Q: What does WC give for the Pd-In-Sn compound Pd2InSn (P4/mmm)?
A: The mean atomic volume is 17.7 Å³ per atom.

Q: What does r²SCAN give for the Hf-Rh-Pd-Sn compound HfRhPdSn (F-43m) (cell parameters taken from HfRhNiSn)?
A: The density of states within about 0.2 eV of the Fermi energy is 0.519 states/eV per atom, the mean Fermi velocity ⟨vF⟩ is 4.310 10⁵ m/s, the orientationally averaged unscreened plasma frequency is 3.928 eV and the mean ρ0 × λ over crystal directions is 14.38 10⁻¹⁶ Ω m².

Task: estimate the r²SCAN result for NaPtPS4 (I4/mcm) (0.5 GPa).
Answer: mean atomic volume 23.2 Å³ per atom

Q: What does TM give for the Al-Hf-Pt-Pd compound AlHfPtPd (F-43m) (remark: doubtful: it includes the strain energy of another functional's geometry)?
A: The formation energy is -0.90 eV atom⁻¹.